Computed values

compound & symmetry & case & functional & remark & result \\
\hline
zincite (zinc oxide) & - & nearest-neighbor Cu_Zn–V_O pair, charge 0, spin 1/2, about Cs symmetry, nucleus: O with 4 Zn at 1.97 to 2.01 Å, 3.12 Å from the atom with the most spin & DD-PBE0 on HSE06 geometries & this charge is never the stable one & isotropic ¹⁷O hyperfine coupling a -1.76 MHz; axial ¹⁷O hyperfine coupling b (A∥ = a + 2b) -1.08 MHz; net spin on the atom (in its Voronoi cell) 0.005 electrons \\
corundum (alumina) & - & nearest-neighbor C_Al–Ga_Al pair, charge 0, spin 1/2, about C1 symmetry, nucleus: O with 4 Al at 1.84 to 1.97 Å, 2.57 Å from the atom with the most spin & r2SCAN on HSE06 geometries & this charge is never the stable one; in a test radical the isotropic part was over 25% off the all-electron value & isotropic ¹⁷O hyperfine coupling a -7.65 MHz; axial ¹⁷O hyperfine coupling b (A∥ = a + 2b) -2.94 MHz \\
monoclinic ZrO2 & P21/c & Ba on Zr's site, charge -1, spin 1/2, about C1 symmetry, nucleus: O with 2 Zr at 2.01 to 2.08 Å, 1 O at 2.05 Å and 1 Ba at 2.46 Å, 2.05 Å from the atom with the most spin & HSE & this charge is never the stable one & isotropic ¹⁷O hyperfine coupling a -65.3 MHz; axial ¹⁷O hyperfine coupling b (A∥ = a + 2b) -74.4 MHz; quadrupole coupling eQVzz/h of ¹⁷O -6.73 MHz; field-gradient asymmetry η 0.31; net spin on the atom (in its Voronoi cell) 0.443 electrons; net s spin on the atom (in its PAW sphere) 0.011 electrons \\
rutile titanium dioxide & P4_2/mnm & point defect Ir_Ti, charge +2, spin 3/2, about D2h symmetry, nucleus: O with 1 Ir at 1.94 Å and 2 Ti at 2.01 to 2.02 Å, 1.94 Å from the atom with the most spin, mean of 2 alike & DD-PBE0 on HSE06 geometries & - & isotropic ¹⁷O hyperfine coupling a -0.85 MHz; axial ¹⁷O hyperfine coupling b (A∥ = a + 2b) -3.23 MHz; quadrupole coupling eQVzz/h of ¹⁷O -5.49 MHz; net spin on the atom (in its Voronoi cell) 0.104 electrons \\